First-principles data

a-HfO2 (6.7 OH/nm²), reaction O-H* + HfCl4 → O-HfCl3* + HCl at a full inhibitor layer of 1,2-ethanedithiol (bound by ethanedithiol + OH* → C2H5S2* + H2O; 3.3 per nm²), less one molecule per cell,, surface cell area 1.19 nm² by r2SCAN+rVV10 (remark: an unconfirmed saddle; one patch of a glass that a learned potential made) => Bader atomic charge of the O atom taking part in the reaction, at the transition state -1.34 e, Bader atomic charge of the H atom taking part in the reaction, at the transition state 0.45 e, Bader atomic charge of the Hf atom taking part in the reaction, at the transition state 2.48 e, Bader atomic charge of the Cl atom taking part in the reaction, at the transition state -0.53 e
hydroxyl-covered hexagonal La2O3(0001) (OH coverage 10.0 nm⁻²), reaction Ru(tmm)(CO)3 → Ru(tmm)(CO)2* + CO (Ru(tmm)(CO)3 = tricarbonyl(trimethylenemethane)ruthenium) at a full inhibitor layer of aniline (bound by aniline + OH* → C6H6N* + H2O; 3.3 per nm²), less one molecule per cell,, surface cell area 1.20 nm² by r2SCAN+rVV10 (remark: the slab has a lower form; the surface has many forms, and lower ones may exist) => Bader atomic charge of the O atom taking part in the reaction, at the transition state -1.29 e, Bader atomic charge of the Ru atom taking part in the reaction, at the transition state 0.82 e, Bader atomic charge of the C atom taking part in the reaction, at the transition state 1.17 e
amorphous WO3 with 4.1 × 10¹⁴ OH/cm² (model of W native oxide), reaction [C4H9O3P]H* + HfCl4 → [C4H9O3P]HfCl3* + HCl at a full inhibitor layer of butylphosphonic acid (bound by BuPO3H2 + OH* → PC4H10O3* + H2O; 1.4 per nm²), surface cell area 1.46 nm² by r2SCAN+rVV10 (remark: an unconfirmed saddle; one patch of a glass that a learned potential made) => Bader atomic charge of the O atom taking part in the reaction, at the transition state -1.49 e, Bader atomic charge of the H atom taking part in the reaction, at the transition state 0.52 e, Bader atomic charge of the Hf atom taking part in the reaction, at the transition state 2.55 e, Bader atomic charge of the Cl atom taking part in the reaction, at the transition state -0.51 e
model SiOCH: methylated a-SiO2, 2.8 Si-CH3 nm⁻², 1.4 OH nm⁻², reaction O-H* + Ru(tmm)(CO)3 → O-Ru(CO)3(tmm·H)* (Ru(tmm)(CO)3 = tricarbonyl(trimethylenemethane)ruthenium) at a full inhibitor layer of 1,3-diisopropylimidazol-2-ylidene (bound by IiPr + H* → C9H17N2*; 0.7 per nm²), surface cell area 1.45 nm² by r2SCAN+rVV10 (remark: one patch of a glass that a learned potential made; the slab may have a lower form) => Bader atomic charge of the O atom taking part in the reaction, at the transition state -1.44 e, Bader atomic charge of the H atom taking part in the reaction, at the transition state 0.49 e, Bader atomic charge of the Ru atom taking part in the reaction, at the transition state 1.00 e, Bader atomic charge of the C atom taking part in the reaction, at the transition state -0.17 e
disordered RuO2 adlayer on Ru(0001) with surface OH coverage of 3.8 per nm² (model of native RuOx on Ru), reaction O-H* + RuCp2 → O-Ru(C5H5)* + CpH (RuCp2 = bis(cyclopentadienyl)ruthenium), surface cell area 1.57 nm² by r2SCAN+rVV10 (remark: one patch of a glass that a learned potential made) => Bader atomic charge of the O atom taking part in the reaction, at the transition state -1.01 e, Bader atomic charge of the H atom taking part in the reaction, at the transition state 0.40 e, Bader atomic charge of the Ru atom taking part in the reaction, at the transition state 0.87 e
OH/4H-SiC(0001) (one OH on every first-layer Si), reaction O-H* + HfCp(NMe2)3 → O-Hf(NMe2)3* + CpH (HfCp(NMe2)3 = (cyclopentadienyl)tris(dimethylamido)hafnium), surface cell area 0.98 nm² by r2SCAN+rVV10 (remark: on the hexagonally stacked one of this polytype's two terraces; the saddle may be that of another motion) => Bader atomic charge of the O atom taking part in the reaction, at the transition state -1.58 e, Bader atomic charge of the H atom taking part in the reaction, at the transition state 0.18 e, Bader atomic charge of the Hf atom taking part in the reaction, at the transition state 2.37 e
a-Al2O3 (7.2 OH/nm²), reaction O-H* + MoCl5 → O-MoCl4* + HCl at a full inhibitor layer of trimethoxy(phenyl)silane (bound by SiPh(OMe)3 + H* → SiC8H11O2* + CH4O; 1.8 per nm²), surface cell area 1.11 nm² by r2SCAN+rVV10 (remark: one patch of a glass that a learned potential made; the slab has a lower form) => Bader atomic charge of the O atom taking part in the reaction, at the transition state -1.29 e, Bader atomic charge of the H atom taking part in the reaction, at the transition state 0.49 e, Bader atomic charge of the Mo atom taking part in the reaction, at the transition state 2.20 e, Bader atomic charge of the Cl atom taking part in the reaction, at the transition state -0.50 e
wurtzite CoO(0001) with 5.7 bridging OH per nm² (a model of cobalt's native oxide), reaction [C4H10O3P]* + Ru(tmm)(CO)3 → [C4H10O3P]Ru(tmm)(CO)2* + CO (Ru(tmm)(CO)3 = tricarbonyl(trimethylenemethane)ruthenium) at a full inhibitor layer of butylphosphonic acid (bound by BuPO3H2 → PC4H10O3* + H*; 2.8 per nm²), 1.40 nm² cell by r2SCAN+rVV10 (remark: an unconfirmed saddle) => Bader atomic charge of the O atom taking part in the reaction, at the transition state -1.52 e, Bader atomic charge of the Ru atom taking part in the reaction, at the transition state 0.87 e, Bader atomic charge of the C atom taking part in the reaction, at the transition state 1.17 e